formula  functional  Co–P distance in the transition state, breaking bond [Å]  magnitude of the imaginary frequency at the transition state in the rigid-slab approximation [cm^-1]  Q_ads^TS (Bader, net) [e]  change in forward activation energy on including zero-point energy [eV]
breakdown of CoH(PF3)3 already adsorbed on Co/Si-terminated CoSi2(110) into CoH(PF3)2* and PF3*  rev-vdW-DF2  3.51  23  -0.48  -0.06